Computed values

thermal ALD of CoSi2 on Co/Si-terminated CoSi2(110) from Co(tmeda)Cl2, then SiH3CH3 (doses: 10 Pa for 2 s then 100 Pa for 10 s, with 5 s purges, tmeda: tetramethylethylenediamine) was studied in a mean-field microkinetic model on optB88-vdW//rev-vdW-DF2 (worse than guessing on published processes) (remark: this model missed its lab check; growth from the precursor alone may be false; the model has no sink for the precursor's carbon, so any that stays limits growth; some by-products' volatility is assumed; self-limited growth, off the film's composition, with solid C favoured), where its net Co growth per cycle (200 °C) equals 0.34 atoms/nm² and its net Si growth per cycle (200 °C) equals 0.17 atoms/nm².

plasma-free ALD of Co from cobaltocene and O2 on Co(0001) (doses: 10 Pa for 2 s then 100 Pa for 10 s, with 5 s purges) was studied in a mean-field microkinetic model on RPBE//rev-vdW-DF2 (worse than guessing on published processes) (remark: this model missed its lab check; the growth of metal is probably false, as such processes give oxides; the model has no sink for the precursor's carbon, so any that stays limits growth; no growth of Co, with solid Co3O4 favoured; that may be false, as this functional puts deposition too far uphill), where its net Co growth per cycle (100 °C) equals 0.00 atoms/nm², its net Co growth per cycle (200 °C) equals 0.00 atoms/nm², its net Co growth per cycle (300 °C) equals 0.00 atoms/nm² and its net Co growth per cycle (400 °C) equals 0.00 atoms/nm².